Simulation summary

CaBi2 (space group Cmcm), (001) surface, 9.0 Å film
functional: PBEsol
γ$_{surf}$: 0.59 J/m2

HfWC (space group P3m1, trigonal), (11$\bar{2}$0) facet, slab thickness = 6.2 Å
functional: PW91
work function φ: 3.01 eV

KAlMo$_2$O$_8$ (space group P$\bar{3}$m1, trigonal), (10$\bar{1}$0) facet, slab thickness = 4.9 Å
functional: PBE
⟨d$_{NN}$⟩: 1.804 Å
slab thickness between the outermost nuclei: 6.907 Å
shortest nearest-neighbor distance: 1.680 Å

PtMo$_3$Te$_5$Se$_3$ (space group Pm, monoclinic)
functional: rVV10
ΔE$_f$: -0.19 eV atom⁻¹